With DFT (r2SCAN), we obtain for Sc4SbS3 (10-10) (#194) (Sc2SbS2-terminated, with Sc4S2 beneath) an E_surf of 1.1 J m-2.

With DFT (r2SCAN), we obtain for the (100) surface of KNa2BN2 (I4/mmm) (ending in KNa2BN2 over KNa2BN2) an E_surf of 0.6 J m-2.

Calculations on Bi2MgO4 (20-1) (#12) (Bi-terminated, with O beneath) with DFT (r2SCAN) yield an E_surf of 0.6 J m-2.

Calculations on Y2B3C2 (110) (#65) (Y-terminated, with B beneath) with DFT (r2SCAN) yield an E_surf of 1.9 J m-2.

With DFT (r2SCAN), we obtain for HfZrSbP (10-10) (#186) (terminated by Sb (out of HfZrSb), with HfZr (out of HfZrSb) and 2 P beneath) an E_surf of 1.3 J m-2.

Calculations on CsHg (010) (#2) (Cs-terminated, with Hg beneath) with DFT (r2SCAN) yield an E_surf of 0.1 J m-2.

Calculations on the (20-1) surface of Ca4Pd4Si3 (C2/c) (ending in Ca over Ca and Pd) with DFT (r2SCAN) yield an E_surf of 1.2 J m-2.

With DFT (r2SCAN), we obtain for the (001) surface of BaAg2Sn2 (I4/mmm) (ending in half a plane of Ba over Sn) an E_surf of 0.8 J m-2.

With r2SCAN+rVV10, we obtain for the (11-20) surface of CdIn4Sb4Se (R3m) (ending in CdIn4Sb4Se over CdIn4Sb4Se) an E_surf of 0.5 J m-2.

With DFT (r2SCAN), we obtain for Rb2O2 (101) (#71) (Rb-terminated, with 2 O beneath) (remark: The ionisation energy lies outside the usual range, so it may be wrong) an E_surf of 0.3 J m-2.

Calculations on SrRu2As2 (103) (#139) (Ru-terminated, with As beneath) with DFT (r2SCAN) yield an E_surf of 1.1 J m-2.

Calculations on RuSi (110) (#71) (Si-terminated, with 2 Ru beneath) with DFT (r2SCAN) yield an E_surf of 1.8 J m-2.